DFT results

MnGa3 [P4_2/mnm] was studied in DFT (r2SCAN), where its maximum atom-resolved spin moment equals 1.151 μ_B.
Within AM05+U, Y2VO5 [C2/c] is found to have a maximum atom-resolved spin moment of 0.951 μ_B.
TlCoBiCl6 [P312] was studied in DFT (r2SCAN), where its maximum atom-resolved spin moment equals 2.649 μ_B.
Within DFT (r2SCAN), the (001) surface of Rb2VSe5 [C2] (9.8 Å film) (remark: not the ground state) is found to have a maximum atom-resolved spin moment of 0.000 μ_B.